r2SCAN predicts that a Zn-for-Cd substitution (site 2 of 2) in HgCd2Se3 (#146) (1 in 8) has an a of 7.481 angstrom, a c of 21.18 angstrom, an average distance from the dopant site to its 4 nearest neighbors of 2.479 angstrom and a relative change in mean atomic volume of -2.006 %.
HSE06+D3 gives Ag2TeI6 (#162) an a of 7.436 angstrom, a c of 7.064 angstrom, a density of 5.423 g/cm^3, a nearest-neighbor distance averaged over all atoms of 2.966 angstrom and a mean interlayer distance of 7.064 angstrom.
r2SCAN gives ZnPt4SrSb (#2) an a of 5.453 angstrom, a unit cell dimension b of 5.453 angstrom and a c of 10.58 angstrom.
In experiments on SnO (P4/nmm), a = 3.79, c = 4.83 Å (romarchite) and the density is 6.4 g/cm³ (tetragonal, PbO (red) type, X-ray). r2SCAN+D3(BJ) predicts that α-stannous oxide has an a of 3.800 angstrom, a c of 4.769 angstrom, a density of 6.497 g/cm^3, a nearest-neighbor distance averaged over all atoms of 2.221 angstrom and a mean interlayer distance of 4.769 angstrom.
r2SCAN+D3(BJ) gives a Mo-for-Ta substitution in tantalum(IV) sulfide (#166) (1 in 8) an a of 3.350 angstrom, a c of 35.96 angstrom, an average distance from the dopant site to its 6 nearest neighbors of 2.444 angstrom and a relative change in mean atomic volume of -0.905 %.
PBEsol predicts that a Mg-for-Bi substitution (5-fold site) in uranium dibismuthide (#129) (6.25% Mg) (remark: not the ground state) has an a of 4.437 angstrom, a c of 8.724 angstrom, an average distance from the dopant site to its 5 nearest neighbors of 3.299 angstrom and a relative change in mean atomic volume of 0.402 %.
r2SCAN predicts that Al7CuNiPt3 (#38) has an a of 4.104 angstrom, a unit cell dimension b of 8.233 angstrom and a c of 11.69 angstrom.
r2SCAN gives a Ru-for-Rh substitution in RhKTe2 (#164) (1 in 9) an a of 4.095 angstrom, a c of 7.779 angstrom, an average distance from the dopant site to its 6 nearest neighbors of 2.708 angstrom and a relative change in mean atomic volume of -0.024 %.
r2SCAN predicts that P substituting for N in Ga7N3As4 (R3) (1 in 6) has an a of 9.735 angstrom, a c of 9.051 angstrom, an average distance from the dopant site to its 4 nearest neighbors of 2.334 angstrom and a relative change in mean atomic volume of 4.256 %.
PBEsol gives a thin film exposing the (100) face of Ru2ZrSi2 (about 8 Å thick (on the ordered crystal's own axes)) an a of 4.050 angstrom, a unit cell dimension b of 9.333 angstrom, a nearest-neighbor distance averaged over all atoms of 2.450 angstrom and a vertical distance between the top and bottom atoms of 6.196 angstrom.
Experiment gives AlN (P63mc) a = 3.114, c = 4.986 Å (2H). HSE06 gives wurtzite AlN (P63mc) an a of 3.105 angstrom and a c of 4.968 angstrom.
r2SCAN predicts that PdSc3O (#63) has an a of 3.338 angstrom, a unit cell dimension b of 11.57 angstrom and a c of 8.556 angstrom.
r2SCAN gives GaRh6Zr (#123) an a of 5.494 angstrom, a c of 3.857 angstrom, a density of 11.10 g/cm^3, a nearest-neighbor distance averaged over all atoms of 2.694 angstrom and a mean Ga–neighbor distance (12 nearest neighbors) of 2.711 angstrom.
PBEsol predicts that Cr substituting for In (6-fold site) in Pt2In3 (P-3m1) (1 in 18) has an a of 4.527 angstrom, a c of 5.514 angstrom, an average distance from the dopant site to its 6 nearest neighbors of 2.741 angstrom and a relative change in mean atomic volume of -0.785 %.
Measurements on PdPbF4 (I4/mcm) find a = 5.873, c = 10.833 Å (KBrF4 type). r2SCAN predicts that PdPbF4 (#140) has an a of 5.897 angstrom and a c of 10.78 angstrom.
PBEsol predicts that As substituting for Nb in KNbO3 (Pm) (1 in 8) (remark: doubtful: the cells may differ in a second way, such as a distortion that only some of them made, so their differences needn't come from the stated change) has an a of 4.056 angstrom, a unit cell dimension b of 3.934 angstrom and a c of 3.934 angstrom.
r2SCAN gives a Br-for-S substitution (site 3 of 3) in Pb2Mg2S3Se (#6) (1 in 12) an a of 6.846 angstrom, a unit cell dimension b of 3.932 angstrom, a c of 7.220 angstrom, an average distance from the dopant site to its 3 nearest neighbors of 2.740 angstrom and a relative change in mean atomic volume of 1.385 %.
r2SCAN gives a Cr-for-Mo substitution in MoW6Ta (#65) (1 in 4) an a of 6.345 angstrom, a unit cell dimension b of 8.979 angstrom, a c of 4.486 angstrom, an average distance from the dopant site to its 8 nearest neighbors of 2.718 angstrom and a relative change in mean atomic volume of -0.692 %.
r2SCAN+D3(BJ) gives 2H-MoSSe (P63mc) an a of 3.234 angstrom, a c of 12.63 angstrom, a density of 6.007 g/cm^3, a nearest-neighbor distance averaged over all atoms of 2.445 angstrom and a mean interlayer distance of 6.316 angstrom.
r2SCAN gives a Hg-for-Ga substitution (site 2 of 3) in Ga6Fe6Sc (#12) (1 in 12) an a of 9.905 angstrom, a unit cell dimension b of 8.591 angstrom, a c of 4.977 angstrom, an average distance from the dopant site to its 14 nearest neighbors of 2.883 angstrom and a relative change in mean atomic volume of 1.875 %.
r2SCAN predicts that La4SbSe3 (Pmmm) has an a of 4.407 angstrom, a unit cell dimension b of 6.235 angstrom, a c of 8.783 angstrom, a density of 6.292 g/cm^3, a nearest-neighbor distance averaged over all atoms of 3.085 angstrom and a mean Se–neighbor distance (6 nearest neighbors) of 3.100 angstrom.
r2SCAN predicts that an O-for-N substitution in a sheet of HfNAt (1 in 8) has an a of 3.788 angstrom, a unit cell dimension b of 4.137 angstrom, a vertical distance between the top and bottom atoms of 6.344 angstrom, an average distance from the dopant site to its 4 nearest neighbors of 2.205 angstrom and a relative variation of the area per atom of 1.183 %.
r2SCAN gives Mo6VNb (#123) an a of 4.450 angstrom and a c of 6.296 angstrom.
r2SCAN predicts that a Na-for-Cd substitution in tetragonal copper cadmium germanium selenide (1 in 4) has an a of 5.804 angstrom, a c of 11.01 angstrom, an average distance from the dopant site to its 4 nearest neighbors of 2.715 angstrom and a relative change in mean atomic volume of 0.360 %.